## CuAl2BO6 (space group Pnma), (101) surface
r2SCAN+U results
surface energy per unit area: 1.3 J/m²

## ScNiRh2B (space group P4/mmm), (001) surface, no spin
DFT (r2SCAN) results
surface energy per unit area: 2.4 J/m²

## CeTh3O8 (space group Pm-3m), (221) surface
DFT (r2SCAN) results
surface energy per unit area: 1.1 J/m²

## MgBeP4O12(1 0 0) surface (space group C2221, orthorhombic)
DFT (r2SCAN) results
surface energy per unit area: 0.9 J/m²

## CaSnSe2 (space group P4/mmm), (001) surface
r2SCAN+rVV10 results
surface energy per unit area: 0.5 J/m²

## double perovskite Ca2MgTeO6(1 1 -3) surface
DFT (r2SCAN) results
surface energy per unit area: 1.5 J/m²

## Cr2Si(3 3 2) surface (space group I4/mcm, tetragonal)
DFT (r2SCAN) results
surface energy per unit area: 1.8 J/m²

## Zn3BeS4(1 0 2) surface (space group I-42m, tetragonal)
r2SCAN+rVV10 results
surface energy per unit area: 0.7 J/m²

## Li7CuGa8S16(1 0 0) surface (space group P-4, tetragonal)
r2SCAN+rVV10 results
surface energy per unit area: 0.7 J/m²

## Ba4ZnO5(1 0 1) surface (space group Imm2, orthorhombic)
DFT (r2SCAN) results
surface energy per unit area: 0.5 J/m²

## Re2GaAlSi2 (space group Pmma), (100) surface
DFT (r2SCAN) results
surface energy per unit area: 2.2 J/m²

## Ca4Sn3Te7(01-18) surface (space group R-3m, rhombohedral)
r2SCAN+rVV10 results
surface energy per unit area: 0.5 J/m²